Computed values

With WC, we obtain for SiSn (Pmma) a min. optical phonon freq. at Γ (imag. as negative) of 37.43 cm-1.
Calculations on lithium rubidium sulfate (P63) with MACE-MPA-0 (machine-learned potential) yield a min. optical phonon freq. at Γ (imag. as negative) of 63.77 cm-1.
Calculations on Mg7ZnSe8 (Cmmm) with MACE-MPA-0 (machine-learned potential) yield a min. optical phonon freq. at Γ (imag. as negative) of 56.46 cm-1.
Calculations on GeSi3C3Sn (P3m1) with GFN1-xTB (tight binding) yield a min. optical phonon freq. at Γ (imag. as negative) of 47.68 cm-1.